Formula & Space group & Functional & Result \\
\hline
half-Heusler LiInSn & F-43m & r2SCAN meta-GGA & bandgap calculated with spin–orbit coupling (SOC) 0.00 eV \\
Au$_{6}$CuMg$_{5}$ & Immm, orthorhombic & r2SCAN meta-GGA & Cu 3d electron count per atom (filled states) 9.8; normalized first moment of the occupied Cu 3d projected density of states about E$_{F}$ -2.50 eV; Au 5d electron count per atom (filled states) 9.8; normalized first moment of the occupied Au 5d projected density of states about E$_{F}$ -5.05 eV \\